non-crystalline InGaZnO4, In atom (bonded to 6 O; 4.00 Å from the defect) at interstitial H (charge -1; as H on metal; nearest metals Zn at 1.8 Å, In at 1.8 Å, In at 2.6 Å, In at 3.2 Å and Ga at 3.3 Å) by DFT-r2SCAN (remark: not checked against measurements; a learned potential made the glass; usually not the lowest form at this charge; includes a lasting rearrangement of the glass; without the cell's charged background, about 0.2 eV higher per unit of positive charge; with the core hole its sign may differ) => initial-state In 1s core-level binding energy shift relative to the In average in the defect-free film 0.10 eV, change in the atom's initial-state In 1s binding energy on introducing the defect -0.03 eV